- Li2O in P4_2/mnm, (0 0 1) slab, slab thickness = 13.8 Å: r2SCAN electron affinity (EA) 1.42 eV
- FrAlPo2 in C2/c, (1 0 0) slab, slab thickness = 11.2 Å: HLE16 electron affinity (EA) 3.29 eV
- Rb2LiAlH6 in Fm-3m, (110) surface, 5.6 Å film: r2SCAN electron affinity (EA) 1.46 eV
- Cd2HgS2Se in Cmc21, (100) surface, 6.3 Å film: PBEsol electron affinity (EA) 4.25 eV
- SrH2PbO2Br2 in Cm, (0 1 0) slab, slab thickness = 8.1 Å: HSE06 electron affinity (EA) 2.07 eV
- K4CdBi2 in R-3m, (11-20) surface, 15.2 Å film: HSE06 electron affinity (EA) 2.70 eV
- In2Ga2Se5Te in Cm, sheet, 1 layer: HISS (remark: doubtful) electron affinity (EA) 4.98 eV
- ordered In0.8Al0.2P in I-4m2, (1 0 0) slab, slab thickness = 6.1 Å: LDA electron affinity (EA) 4.87 eV
- MgPb2Sn2S5 in R3m, (11-20) slab, slab thickness = 8.0 Å: r2SCAN electron affinity (EA) 3.04 eV
- Pb3CdSeTe3 in Amm2, (0 1 0) slab, slab thickness = 8.8 Å: r2SCAN electron affinity (EA) 3.58 eV
- Zn5SeTe4 in I-4m2, (100) surface, 4.2 Å film: HSE06 electron affinity (EA) 3.06 eV
- K2TlBr3 in Immm, (0 1 0) slab, slab thickness = 16.3 Å: HSE06 electron affinity (EA) 1.54 eV
- ordered Cd0.5Zn0.5S in Pmn2_1, (1 0 0) slab, slab thickness = 7.9 Å: vdW-DF-C09 electron affinity (EA) 3.86 eV
- CdTe in Pbca, (1 1 0) slab, slab thickness = 9.0 Å: r2SCAN+rVV10 electron affinity (EA) 4.04 eV [experiment: CdTe (zinc blende, F-43m): electron affinity 4.28 eV (300 K)]
- BSe in Fmm2, two-dimensional (2D) nanosheet, 1L: HSE06+D3 electron affinity (EA) 2.63 eV
- SrS3, slab cut parallel to the (100) plane, approximately 13 Å thick, with O on the outermost S sites: PBEsol (remark: doubtful: the cells may differ in a second way, such as a distortion that only some of them made, so their differences needn't come from the stated change) electron affinity (EA) 2.97 eV
- InI2, (001) film, about 11 Å thick, with Cl for the outermost I: LDA electron affinity (EA) 4.30 eV
- Sb2Te5, two-dimensional (2D) nanosheet: LDA electron affinity (EA) 4.33 eV
- Ba2YO3F in P4/nmm, (100) surface, 8.7 Å film: r2SCAN+D3(BJ) electron affinity (EA) 0.71 eV
- AlGeO3 in P-31m, (10-10) slab, slab thickness = 12.6 Å: vdW-DF electron affinity (EA) 3.57 eV
- Sr2CdO3 in P-3m1, (10-10) slab, slab thickness = 12.3 Å: SCAN+rVV10 electron affinity (EA) 2.30 eV
- FeNb2O6 in C2/m, (001) surface, 6.0 Å film: PBEsol electron affinity (EA) 3.31 eV
- CsIBr2 in R-3m, (11-20) slab, slab thickness = 12.8 Å: r2SCAN+SOC electron affinity (EA) 3.87 eV
- HPN2 in P2_12_12_1, (1 0 0) slab, slab thickness = 7.0 Å: PBEsol electron affinity (EA) 3.84 eV
- ZrNbNO3 in P21, (100) surface, 5.0 Å film: PBEsol electron affinity (EA) 4.70 eV
- InAlS3 in Cmc2_1, two-dimensional (2D) nanosheet, number of layers: 2: HSE06+D3 electron affinity (EA) 4.29 eV
- ordered Hg0.5Zn0.5S, slab cut parallel to the (100) plane, ~10 Å thick, indexed on the ordered crystal's axes: r2SCAN electron affinity (EA) 4.39 eV
- high-temperature BaGeO3, (1 0 0) slab, slab thickness = 9.1 Å: r2SCAN electron affinity (EA) 1.36 eV
- K2NaGaAs2, slab cut parallel to the (010) plane, approximately 7 Å thick, with Cs on the outermost K sites: HSE06 electron affinity (EA) 0.81 eV
- BaTlAs in P3m1, (11-20) slab, slab thickness = 11.5 Å: HSE06 electron affinity (EA) 2.67 eV
- ZrS2I2 in P-1, two-dimensional (2D) nanosheet, number of layers: 2: HISS electron affinity (EA) 4.32 eV
- wurtzite CdO, (10-10) slab, slab thickness = 12.6 Å: MS-PBEl electron affinity (EA) 4.90 eV